Simulation summary

silicon tetrafluoride (I-43m, #217), at 8 GPa by DFT-LDA => lowest optical phonon at the zone centre (negative if imaginary) 220.1 cm⁻¹
Mo2GaC MAX phase (P63/mmc, #194) by HSE => lowest optical phonon at the zone centre (negative if imaginary) 81.41 cm⁻¹
CdPbGeO4 (Pmc21) by GGA-PBEsol => lowest optical phonon at the zone centre (negative if imaginary) 54.61 cm⁻¹
MgHgZnSe3 (P3m1, #156), -2% biaxial strain in the (11-20) plane by HSE => lowest optical phonon at the zone centre (negative if imaginary) 29.48 cm⁻¹
LiScRhSb (F-43m, #216) by GGA-PBEsol => lowest optical phonon at the zone centre (negative if imaginary) 161.7 cm⁻¹, mean lattice thermal conductivity at 300 K 11.01 W/(m K), mean lattice thermal conductivity at 300 K with a single isotope of each element 11.09 W/(m K), birefringence (extraordinary less ordinary index) 0.000
Sn3S2Se4 (Cm) by PET-OMat-S+D3(BJ) (machine-learned potential) => lowest optical phonon at the zone centre (negative if imaginary) 56.82 cm⁻¹
InGa3As4 (I-42m), at 3 GPa by r²SCAN => lowest optical phonon at the zone centre (negative if imaginary) 67.57 cm⁻¹
MgSnSbBi (R3m) by GGA-PBEsol => lowest optical phonon at the zone centre (negative if imaginary) 23.91 cm⁻¹
NbPtIr4 (F-43m) by r²SCAN => lowest optical phonon at the zone centre (negative if imaginary) -99.73 cm⁻¹
RbYIn2F6 (R3), at 3 GPa by r²SCAN => lowest optical phonon at the zone centre (negative if imaginary) 47.87 cm⁻¹
AlB4N5 (I-4, #82), at 6 GPa by r²SCAN => lowest optical phonon at the zone centre (negative if imaginary) 470.1 cm⁻¹, mean lattice thermal conductivity at 300 K 198.1 W/(m K), lattice thermal conductivity across the c axis at 300 K 198.6 W/(m K), lattice thermal conductivity along the c axis at 300 K 197.0 W/(m K), mean lattice thermal conductivity at 300 K with a single isotope of each element 215.4 W/(m K)
magnesium metastannate (Pnma, #62) by r²SCAN => lowest optical phonon at the zone centre (negative if imaginary) -146.7 cm⁻¹
Hf2CoN (Cmcm, #63) by GGA-PBEsol => lowest optical phonon at the zone centre (negative if imaginary) 52.41 cm⁻¹
Ag2BiAsO6 (C2, #5), +2.4% uniaxial strain along [100] by r²SCAN => lowest optical phonon at the zone centre (negative if imaginary) 63.78 cm⁻¹
AgTlSe2 (R-3m), +1.2% biaxial strain in the (11-20) plane by r²SCAN => lowest optical phonon at the zone centre (negative if imaginary) 30.54 cm⁻¹
CdZn3S3Te (P3m1, #156) by Stillinger-Weber (force field) => lowest optical phonon at the zone centre (negative if imaginary) 57.01 cm⁻¹